H interstitial (H_i) near the interface, o-HfO₂(100) on a-SiO₂, 3.5 Å into orthorhombic HfO₂ from interface 1, bonded to 1 O in charge state +1 and to 3 Hf in charge state -1; r²SCAN (remark: one site in one model; the same calculation in HSE06 missed its lab check); (+1/-1) charge transition level above the VBM of orthorhombic HfO₂ 3.13 eV